Computed values

[PBEsol] polar orthorhombic (Pca21) HfO2 with La on 6.25% of the cation sites and compensating vacancies on 1.56% of the O sites, (001) film at -2% biaxial strain, one quasi-random Hf30La2O63 cell, single domain, axis 1 the long one and 3 along the polarization as counted from fluorite (remark: not checked against measurements): piezoelectric constant d33,f of a clamped film (along its normal) = -2.31 pm/V
[r2SCAN+rVV10] polar orthorhombic (Pca21) HfO2 with Sc on 6.25% of the cation sites and compensating vacancies on 1.56% of the O sites, (001) film at 0% biaxial strain, one quasi-random Hf30Sc2O63 cell, single domain, axis 1 the long one and 3 along the polarization as counted from fluorite (remark: not checked against measurements): piezoelectric constant d33,f of a clamped film (along its normal) = -3.08 pm/V
[PBEsol] ZrO2 (Pca2₁) doped with Ce at 6.25% of the cation sublattice, biaxially strained (+2%) (111) film, one Zr30Ce2O64 special quasi-random supercell, monodomain state, direction 1 the long axis and direction 3 the polar axis, with P measured from fluorite (remark: not checked against measurements): piezoelectric constant d33,f of a clamped film (along its normal) = -1.06 pm/V
[LDA] polar o-Hf0.5Zr0.5O2 with 6.25% of the cations replaced by Y and 1.56% of the O sites left vacant as compensation, biaxially strained (+3%) (111) film, one Hf15Zr15Y2O63 special quasi-random supercell, monodomain state, direction 1 the long axis and direction 3 the polar axis, with P measured from fluorite (remark: not checked against measurements): piezoelectric constant d33,f of a clamped film (along its normal) = 2.90 pm/V
[r2SCAN+rVV10] wurtzite-type ZnO with cadmium substituted on 25% of the cation sites, single-domain (0001) epitaxial film, -1% biaxial strain, alloy modeled by one Zn36Cd12O48 SQS (remark: this method missed its lab check): piezoelectric constant d33,f of a clamped film (along its normal) = 6.45 pm/V
[PBEsol] wurtzite-type AlN with lutetium substituted on 33.3% of the cation sites, single-domain (0001) epitaxial film, +2% biaxial strain, alloy modeled by one Al32Lu16N48 SQS (remark: the same calculation in r2SCAN+rVV10 missed its lab check): piezoelectric constant d33,f of a clamped film (along its normal) = 16.20 pm/V
[r²SCAN] Zr-substituted wurtzite Al0.75Sc0.25N (cation-site fraction 6.25%) with compensating cation vacancies (cation-site fraction 2.08%), single-domain (0001) epitaxial film, +3% biaxial strain, alloy modeled by one Al32Sc12Zr3N48 SQS (remark: the same calculation in r2SCAN+rVV10 missed its lab check; functionals disagree widely): piezoelectric constant d33,f of a clamped film (along its normal) = 25.95 pm/V
[LDA] wurtzite AlN with Zn on 16.7% of the cation sites and Zr on 16.7% of the cation sites, (0001) film at 0% biaxial strain, one quasi-random Al32Zn8Zr8N48 cell, single domain (remark: the same calculation in r2SCAN+rVV10 missed its lab check): piezoelectric constant d33,f of a clamped film (along its normal) = 9.18 pm/V
[LDA] HfO2 (Pca2₁) doped with Si at 6.25% of the cation sublattice, biaxially strained (-3%) (001) film, one Hf30Si2O64 special quasi-random supercell, monodomain state, direction 1 the long axis and direction 3 the polar axis, with P measured from fluorite (remark: not checked against measurements; functionals disagree widely): piezoelectric constant d33,f of a clamped film (along its normal) = -0.55 pm/V
[LDA] wurtzite ZnO with Mg on 16.7% of the cation sites, (0001) film at -1% biaxial strain, one quasi-random Zn40Mg8O48 cell, single domain (remark: the same calculation in r2SCAN+rVV10 missed its lab check): piezoelectric constant d33,f of a clamped film (along its normal) = 5.03 pm/V
[PBEsol] wurtzite-type AlN with gadolinium substituted on 8.33% of the cation sites, single-domain (0001) epitaxial film, +2% biaxial strain, alloy modeled by one Al44Gd4N48 SQS (remark: the same calculation in r2SCAN+rVV10 missed its lab check): piezoelectric constant d33,f of a clamped film (along its normal) = 8.27 pm/V
[LDA] ZrO2 (Pca2₁) doped with Ti at 6.25% of the cation sublattice, biaxially strained (-2%) (001) film, one Zr30Ti2O64 special quasi-random supercell, monodomain state, direction 1 the long axis and direction 3 the polar axis, with P measured from fluorite (remark: not checked against measurements): piezoelectric constant d33,f of a clamped film (along its normal) = -2.89 pm/V